When a C atom (in a molecule with no bond to the surface; bonded to 3 H and C; C-C 1.51 Å; one of 3 alike) of intact adsorbed Zr(NEtMe)4 on α-cristobalite SiO2(101) surface with 4.9 single silanol groups per nm² (coverage 0.61 per nm²) is calculated with HSE06 ΔSCF on r2SCAN+rVV10 geometries (remark: not checked against measurements; at best metastable, as a reacted form is lower), the ΔBE(C 1s) relative to the C bonded to 3 H and C in gaseous tetrakis(ethylmethylamino)zirconium is -0.18 eV.
When a C atom (in C4H10Al; bonded to 3 H and C; C-C 1.53 Å) of the adsorbed product of the step O-H* + AlEt3 → O-AlEt2* + C2H6 on Ta2O5 (amorphous, 4.7 surface OH per nm²) (coverage 0.79 per nm²) is calculated with PBEsol ΔSCF on r2SCAN+rVV10 geometries (remark: not checked against measurements; one small patch, and a learned potential made the glass; the surface is metastable, as it has a lower form; the product may have lower forms), the C 1s chemical shift ΔEb against C with 3 H and one C as neighbours in a free triethylaluminium (TEAl) molecule is -1.17 eV.
When a C atom (bonded to 3 H and C; one of 2 alike) of intact adsorbed acetylacetone (enol) on pristine bixbyite-type In2O3(111) (coverage 0.56 per nm²) is calculated with PBEsol ΔSCF on r2SCAN+rVV10 geometries (remark: not checked against measurements; at best metastable, as a reacted form is lower), the C 1s binding energy shift referenced to gas-phase 2,4-pentanedione (C bonded to 3 H and C), mean over 2 such atoms is -1.35 eV.
When a C atom (in C5H7O2; bonded to H and 2 C) of reacted acetylacetone (enol) (split into C5H7O2 (on Zr) and H (on O)) on bare monoclinic ZrO2(001) (coverage 0.93 per nm²) is calculated with r2SCAN ΔSCF on r2SCAN+rVV10 geometries (remark: not checked against measurements; the surface is metastable, as it has a lower form; other products may be lower), the C 1s core-level shift with respect to the C bound to H and 2 C atoms in gaseous Hacac is 0.17 eV, the initial-state part of the C 1s shift (relative to C bonded to H and 2 C in gaseous Hacac) is 1.40 eV and the final-state (screening) part of the C 1s shift (relative to C bonded to H and 2 C in gaseous Hacac) is -1.23 eV.
We ran r2SCAN ΔSCF on r2SCAN+rVV10 geometries on a C atom (bonded to 3 H and C) of intact adsorbed BuNH2 on bare Co(0001) (coverage 1.19 per nm²) (remark: not checked against measurements; the hole is probably overscreened in this small cell) and found that its core-level C 1s binding-energy shift (relative to C bonded to 3 H and C in gaseous BuNH2, after adding the adsorbate-free surface's work function) is -0.77 eV and its final-state (screening) part of the C 1s shift (relative to C bonded to 3 H and C in gaseous BuNH2, after adding the adsorbate-free surface's work function) is -1.85 eV.
When a C atom (bonded to 2 H, C and Al; one of 3 alike) of intact adsorbed AlEt3 on NH2- and H-passivated Si(100)-2×1 (one of each per dimer, NH2 lining one side of the row and H the other) (coverage 0.85 per nm²) is calculated with HSE06 ΔSCF on r2SCAN+rVV10 geometries (remark: not checked against measurements), the ΔBE(C 1s) vs. C bonded to 2 H, C and Al in AlEt3(g) is -2.11 eV.
We ran HSE06 ΔSCF on r2SCAN+rVV10 geometries on a C atom (in a molecule with no bond to the surface; bonded to 2 C and S) of intact adsorbed PhSH on hydroxylated α-Al2O3(0001), with 15.3 bridging OH per nm² (coverage 0.73 per nm²) (remark: not checked against measurements) and found that its core-level C 1s binding-energy shift (relative to C bonded to 2 C and S in gaseous PhSH) is -1.10 eV.
When a C atom (bonded to 2 H, N and C; one of 2 alike) of intact adsorbed SiH3(NEt2) on (2×2)-O_hcp/Ru(0001) at θ_O = 0.25 (coverage 0.99 per nm²) is calculated with PBEsol ΔSCF on r2SCAN+rVV10 geometries (remark: not checked against measurements; at best metastable, as a reacted form is lower; the hole is probably overscreened in this small cell), the core-level C 1s binding-energy shift (relative to C bonded to 2 H, N and C in gaseous SiH3(NEt2), after adding the adsorbate-free surface's work function) is -0.51 eV.
We ran RPBE ΔSCF on r2SCAN+rVV10 geometries on a C atom (in C4F4; bonded to 2 F and C, and to Al of the surface) of reacted hexafluorobutadiene (split into 2 × F (on Al) and C4F4 (on Al)) on adsorbate-free Al(111) (coverage 0.91 per nm²) (remark: not checked against measurements; other products may be lower) and found that its vacuum-referenced C 1s binding-energy shift (work function of the adsorbate-free surface added) vs. gas-phase C4F6 (C bonded to 2 F and C) is -4.66 eV.
We ran r2SCAN ΔSCF on r2SCAN+rVV10 geometries on a C atom (bonded to 3 H and Si) of intact adsorbed SiMeCl3 on hydroxylated monoclinic HfO2(-111), with 2.3 terminal OH and 2.3 bridging OH per nm² (coverage 0.76 per nm²) (remark: not checked against measurements; at best metastable, as a reacted form is lower) and found that its core-level C 1s binding-energy shift (relative to C bonded to 3 H and Si in gaseous SiMeCl3) is -1.37 eV, its initial-state part of the C 1s shift (relative to C bonded to 3 H and Si in gaseous SiMeCl3) is -0.36 eV and its final-state (screening) part of the C 1s shift (relative to C bonded to 3 H and Si in gaseous SiMeCl3) is -1.01 eV.
We ran PBEsol ΔSCF on r2SCAN+rVV10 geometries on a C atom (in C4H11NSi; bonded to 3 H and C; one of 2 alike) of reacted SiH3(NEt2) (split into C4H11NSi (on Ir and O), OH (with O from the slab, with no bond to the surface) and H (on Ir)) on Ir(111) surface with a 1/4 ML (2×2) oxygen overlayer in fcc hollow sites (coverage 0.98 per nm²) (remark: not checked against measurements; other products may be lower; the hole is probably overscreened in this small cell) and found that its core-level C 1s binding-energy shift (relative to C bonded to 3 H and C in gaseous SiH3(NEt2), after adding the adsorbate-free surface's work function) is -0.15 eV.
We ran PBEsol ΔSCF on r2SCAN+rVV10 geometries on a C atom (bonded to 3 C, and to W of the surface) of intact adsorbed (2,4-dimethylpentadienyl)(ethylcyclopentadienyl)ruthenium on adsorbate-free W(110) (coverage 0.88 per nm²) (remark: not checked against measurements; partly dissociated, with a bond stretched by over 18%) and found that its core-level C 1s binding-energy shift (relative to C bonded to 3 C and Ru in gaseous Ru(EtCp)(dmpd), 1.43, 1.43, 1.51 and 2.15 Å from its heavy neighbours, after adding the adsorbate-free surface's work function) is -1.13 eV.
We ran PBEsol ΔSCF on r2SCAN+rVV10 geometries on a C atom (in C10H24N3W; bonded to 3 H and C; one of 6 alike) of the adsorbed product of the step W(NtBu)2(NMe2)2 → W(NtBu)2(NMe2)* + NMe2* on bare TiN(100) surface (coverage 0.86 per nm²) (remark: not checked against measurements; the product may have lower forms; the hole is probably overscreened in this small cell) and found that its core-level C 1s binding-energy shift (relative to C bonded to 3 H and C in gaseous W(NtBu)2(NMe2)2, after adding the adsorbate-free surface's work function) is -1.57 eV.
We ran PBEsol ΔSCF on r2SCAN+rVV10 geometries on a C atom (in C8H23N2Si; bonded to 3 H and C; one of 4 alike) of reacted SiH2(NEt2)2 (turned into C8H23N2Si (with H from the slab, on Ga and O)) on amorphous InGaZnO4 with 6.9 OH per nm² (coverage 0.43 per nm²) (remark: not checked against measurements; one small patch, and a learned potential made the glass; the surface is metastable, as it has a lower form; other products may be lower) and found that its C 1s XPS binding-energy shift relative to C bonded to 3 H and C in gaseous bis(diethylamino)silane (BDEAS) is -0.42 eV.
We ran HSE06 ΔSCF on r2SCAN+rVV10 geometries on a C atom (in C2H5Zn; bonded to 2 H, C and Zn) of the adsorbed product of the step Si-H* + ZnEt2 → Si-ZnEt* + C2H6 on H-terminated Si0.5Ge0.5(100)-(2×1) (one H per dimer atom) (coverage 0.82 per nm²) (remark: not checked against measurements; one random arrangement of the alloy; the product may have lower forms) and found that its ΔEB(C 1s) vs. C bonded to 2 H, C and Zn in the free ZnEt2 molecule is -1.09 eV.
We ran PBEsol ΔSCF on r2SCAN+rVV10 geometries on a C atom (in a molecule with no bond to the surface; bonded to 3 H and Si; one of 6 alike) of intact adsorbed SiMe3(NHSiMe3) on bare MgO(100) (coverage 0.71 per nm²) (remark: not checked against measurements) and found that its core-level C 1s binding-energy shift (relative to C bonded to 3 H and Si in gaseous SiMe3(NHSiMe3)) is -0.82 eV.